Computed values

MgZnRh4O8 (F-43m, No. 216) by DFT-PBE => transverse speed of sound in a polycrystal 2.928 km/s, elastic Debye temperature 435.2 K, hole mass (harmonic mean over directions) 2.547 m_e
InGaAl2N4 (11-20) surface (P3m1, No. 156), 4.9 Å thick film by HSE06@PBE => calculated smallest direct gap 2.039 eV
LiGdAg2 (P4/mmm, No. 123) by LAK (remark: doubtful: the cell and its end members may not have kept one structure) => energy of mixing from GdAg and LiAg in the Pm-3m structure 77.86 meV/atom
Sn2SSe3 (Pm), sheet, 2 layers by PBE+D3 (remark: doubtful) => ionization energy 6.41 eV
NaO3Br (001) surface (P213, No. 198), 6.7 Å thick film by DFT-r2SCAN => surface energy 0.23 J/m2
WGeSi (P4/nmm, No. 129) by AM05 => density of states within about 0.4 eV of the Fermi level 0.201 states/eV per atom
KFeF3 (I4/mcm, No. 140) by DFT-PBEsol => density of states within about 0.4 eV of the Fermi level 0.637 states/eV per atom, spin polarisation near the Fermi level -99.98 %, largest spin moment on one atom 3.385 μB; vs measured: KFeF3 (perovskite, Pm-3m): ordered moment 4.4 μB (for Fe, neutron diffraction)
Tl3Al3P3SbAs2 (P31m, No. 157), V_As⁰, 36-atom supercell, elemental reference states by DFT (LDA) (remark: doubtful: it includes the strain energy of another functional's geometry) => defect formation energy 2.93 eV
YSc4AlGaN7 (Cm) by DFT-PBE (remark: doubtful: it includes the strain energy of another functional's geometry) => energy of mixing from YSc4Al2N7 and YSc4Ga2N7 in the Cm structure -2.063 meV/atom
K2NiF4-type Rb2CdCl4, V_Cd⁰, 35-atom supercell, elemental reference states by DFT-PBEsol => defect formation energy 5.28 eV
TaNbC2 (11-20) surface (P-6m2, No. 187), 6.1 Å thick film by RPBE (remark: doubtful: it includes the strain energy of another functional's geometry) => surface energy 2.45 J/m2
Bi2Sb2Se3Te3 (Pm, No. 6) by PBE+D3(BJ) => energy of formation -0.25 eV/atom
GeBi2Sb2Te7 (P3m1) by DFT-r2SCAN (remark: doubtful: it includes the strain energy of another functional's geometry) => energy of formation -0.16 eV/atom
MgZn4SSe4 (11-20) surface (R3m, No. 160), 6.1 Å thick film by PET-OMat-S (machine-learned potential) => surface energy 0.36 J/m2
Rb3BrI2 (P4/mmm), (110) surface, 9.1 Å film by vdW-DF-C09 (remark: doubtful: it includes the strain energy of another functional's geometry) => surface energy 0.30 J/m2
InGa2N3 (P3m1, No. 156), O_N (next to 1 Ga and 3 In), substitution level 1/12 by DFT (LDA) => lattice constant a 3.255 Å, lattice constant c 8.144 Å, mean distance from the doped site to its 4 nearest neighbours 2.087 Å, change in volume per atom 0.527 %